compound & symmetry & case & theory & remark & result \\
\hline
In$_2$N$_4$ScY & Pmm2 & - & WC & doubtful & hole effective mass m$_h$* harmonically averaged over directions 0.701 mₑ \\
ordered Al$_{0.25}$In$_{0.75}$P$_{0.5}$As$_{0.25}$Sb$_{0.25}$ & Cm & - & r²SCAN & - & hole effective mass m$_h$* harmonically averaged over directions 0.157 mₑ \\
HfPtS$_4$ & P2/m & - & PBE+D3(BJ) & doubtful: the cell's symmetry or starting geometry may have kept it from a lower structure & hole effective mass m$_h$* harmonically averaged over directions 0.571 mₑ \\
WMoS2Se2 & Cm & sheet, 2 layers & optB88-vdW & - & hole effective mass m$_h$* harmonically averaged over directions 1.173 mₑ \\
ordered Na$_{1.5}$Li$_{0.5}$CrO$_4$ & Amm2 & - & GGA-PBEsol & - & hole effective mass m$_h$* harmonically averaged over directions 3.119 mₑ; ΔE$_{mix}$ vs. Cmcm Na$_2$CrO$_4$ and Cmcm Li$_2$CrO$_4$ 14.81 meV/atom \\
Br$_5$CdClCs$_2$Pb & P4/mmm & - & GGA-PBE & - & hole effective mass m$_h$* harmonically averaged over directions 0.343 mₑ \\
ordered Mg$_{0.75}$Zn$_{0.125}$Cd$_{0.125}$O & Cm & - & GGA-PBEsol & - & hole effective mass m$_h$* harmonically averaged over directions 1.136 mₑ; ΔE$_{mix}$ vs. Pm Mg$_3$ZnO$_4$ and Pm Mg$_3$CdO$_4$ 4.046 meV/atom \\
ordered Sc$_{0.25}$In$_{0.25}$Al$_{0.5}$N & Pm & - & RPBE & doubtful & hole effective mass m$_h$* harmonically averaged over directions 1.267 mₑ \\
ordered Si$_{0.5}$Ge$_{2.5}$N$_4$ & R$\bar{3}$m & - & revPBE+D3 & - & hole effective mass m$_h$* harmonically averaged over directions 0.781 mₑ \\
Al4AsP3 & P-43m & - & r2SCAN+D3(BJ) & - & hole effective mass m$_h$* harmonically averaged over directions 0.336 mₑ \\
GaTeCl & Pnnm & sheet, 3 layers & LDA & - & hole effective mass m$_h$* harmonically averaged over directions 0.321 mₑ \\
SnGeO2 & - & sheet & r²SCAN & - & hole effective mass m$_h$* harmonically averaged over directions 1.454 mₑ \\
HfO$_8$SiSn$_2$ & Pmmm & - & GGA-PBE & - & hole effective mass m$_h$* harmonically averaged over directions 2.046 mₑ \\
Cd2Zn4S3Te2Se & Cm & - & GGA-PBE & doubtful: the gap is so narrow that the bands may be inverted & hole effective mass m$_h$* harmonically averaged over directions 0.184 mₑ \\
ordered Ba$_{0.5}$Sr$_{0.5}$ZrO$_3$ & I$\bar{4}$2m & - & GGA-PBE & doubtful & hole effective mass m$_h$* harmonically averaged over directions 1.961 mₑ \\
YScIn4Al2N8 & Fmm2 & - & r²SCAN & - & hole effective mass m$_h$* harmonically averaged over directions 0.536 mₑ \\
GaVC2 & P63mc & - & GGA-PBEsol & - & hole effective mass m$_h$* harmonically averaged over directions 0.748 mₑ; Hill-averaged shear modulus G$_H$ 56.68 GPa; VRH Young's modulus 153.2 GPa; elastic modulus C$_{11}$ 290.8 GPa; elastic modulus C$_{12}$ 165.3 GPa \\
As2Se3 & P21/c & sheet, 1 layer & PBE+D3(BJ) & - & hole effective mass m$_h$* harmonically averaged over directions 0.422 mₑ \\
STe$_2$Zn$_3$ & I$\bar{4}$m2 & - & GGA-PBE & - & hole effective mass m$_h$* harmonically averaged over directions 0.213 mₑ; Hill-averaged shear modulus G$_H$ 25.04 GPa; VRH Young's modulus 64.53 GPa; elastic modulus C$_{11}$ 91.65 GPa; elastic modulus C$_{12}$ 22.72 GPa \\
Mg4H2O5 & P-3m1 & sheet, 1 layer & r2SCAN+rVV10 & - & hole effective mass m$_h$* harmonically averaged over directions 0.784 mₑ \\
AgBiMo$_2$O$_8$ & I$\bar{4}$ & - & PBE+U & doubtful & hole effective mass m$_h$* harmonically averaged over directions 5.459 mₑ \\
ordered Mg$_{0.5}$Cd$_{0.5}$ZnSnO$_4$ & Pm & - & GGA-PBE & doubtful & hole effective mass m$_h$* harmonically averaged over directions 1.894 mₑ \\
Ga4Ta3NbO16 & I-42m & - & r²SCAN & - & hole effective mass m$_h$* harmonically averaged over directions 1.337 mₑ; ΔE$_{mix}$ vs. I$\bar{4}$m2 GaNbO$_4$ and I$\bar{4}$m2 GaTaO$_4$ 0.236 meV/atom \\
scandium tantalate (ScTaO$_4$) & I4$_1$md & - & GGA-PBEsol & - & hole effective mass m$_h$* harmonically averaged over directions 2.202 mₑ \\